1. C8H10Se4 (P2_1): DFT (LDA) calculated energy gap 1.33 eV
2. Ge5Si7C4 (Pm), at 10 GPa: DFT-PBEsol calculated energy gap 0.00 eV
3. Pt7Mn4 (P-1): DFT-r2SCAN (remark: not the ground state) calculated energy gap 0.00 eV
4. Zr4TiN5 (C2/m), on the lattice of Zr4TiO5: LDA+U calculated energy gap 0.00 eV